Simulation summary

the [Sn(C2O4)2]²⁻ anion in water (distorted seesaw, singlet, ligand bound by 4 carboxyl O; ligand, in any protonation state: oxalate) was studied in B3LYP-D4/C-PCM with no outer waters, where its shortest Sn–O bond distance to the ligand's carboxyl O equals 2.219 Å and its largest distance from Sn to a coordinated carboxyl O atom equals 2.339 Å.